{"compound": "hexagonal Hf2TeSe", "space_group": "#187", "method": "BEEF-vdW", "density of states N(E) averaged over approximately E_F ± 0.2 eV [states/eV per atom]": 0.326, "mean carrier speed at the Fermi energy [10⁵ m/s]": 4.148}
{"compound": "orthorhombic Ca3Mg", "space_group": "#63", "system": "[001] axis strained uniaxially by +0.75%", "method": "MS-B86bl", "density of states N(E) averaged over approximately E_F ± 0.2 eV [states/eV per atom]": 1.117}
{"compound": "Zr2MoGe2", "space_group": "P4/mbm", "method": "MS2", "density of states N(E) averaged over approximately E_F ± 0.2 eV [states/eV per atom]": 0.326}
{"compound": "tetragonal Ca2ScAg4Ge3", "space_group": "#115", "method": "hybrid DFT (HSE06)", "density of states N(E) averaged over approximately E_F ± 0.2 eV [states/eV per atom]": 0.346, "G_H [GPa]": 24.07, "Young's modulus E in the Hill approximation [GPa]": 64.34, "C11 [GPa]": 84.15, "C12 [GPa]": 61.85, "C13 [GPa]": 48.52}
{"compound": "tetragonal IrFe8", "space_group": "#139", "method": "hybrid DFT (HSE06)", "remark": "doubtful: it relaxed to a cell whose proportions differ from the given one's by over 8%", "density of states N(E) averaged over approximately E_F ± 0.2 eV [states/eV per atom]": 0.467, "spin polarization near the Fermi level [%]": -59.01, "largest local magnetic moment (spin contribution) [Bohr magnetons]": 3.189}
{"compound": "ZrIrCo4", "space_group": "F-43m", "system": "+0.5% uniaxial strain along [001]", "method": "OFR2", "density of states N(E) averaged over approximately E_F ± 0.2 eV [states/eV per atom]": 1.144, "spin polarization near the Fermi level [%]": -61.01, "largest local magnetic moment (spin contribution) [Bohr magnetons]": 1.533}
{"compound": "tetragonal Ru6SiSb", "space_group": "#123", "method": "DFT (r2SCAN)", "remark": "doubtful: it relaxed to a cell whose proportions differ from the given one's by over 8%", "density of states N(E) averaged over approximately E_F ± 0.2 eV [states/eV per atom]": 0.701, "spin polarization near the Fermi level [%]": -17.53, "largest local magnetic moment (spin contribution) [Bohr magnetons]": 1.600}
{"compound": "tetragonal SrPdMnGe2", "space_group": "#119", "method": "MN15-L", "density of states N(E) averaged over approximately E_F ± 0.2 eV [states/eV per atom]": 0.391, "spin polarization near the Fermi level [%]": 21.39, "largest local magnetic moment (spin contribution) [Bohr magnetons]": 4.176}
{"compound": "monoclinic Re2MoTe6", "space_group": "#12", "system": "under an applied pressure of 6 GPa", "method": "optB88-vdW", "density of states N(E) averaged over approximately E_F ± 0.2 eV [states/eV per atom]": 0.501}
{"compound": "trigonal Ti2TaV3C4", "space_group": "#164", "system": "under an applied pressure of 16 GPa", "method": "PBEsol+SOC", "density of states N(E) averaged over approximately E_F ± 0.2 eV [states/eV per atom]": 0.537, "largest local magnetic moment (spin contribution) [Bohr magnetons]": 0.535, "largest single-atom μ_orb (magnitude) [Bohr magnetons]": 0.001}
{"compound": "Ru7Mn3", "space_group": "P3m1", "method": "optB88-vdW", "density of states N(E) averaged over approximately E_F ± 0.2 eV [states/eV per atom]": 1.023}
{"compound": "tetragonal U2N2Te", "space_group": "#139", "system": "sheared by +3.6% between the [100] and [001] axes", "method": "BEEF-vdW", "density of states N(E) averaged over approximately E_F ± 0.2 eV [states/eV per atom]": 1.198, "spin polarization near the Fermi level [%]": 99.90, "largest local magnetic moment (spin contribution) [Bohr magnetons]": 1.952}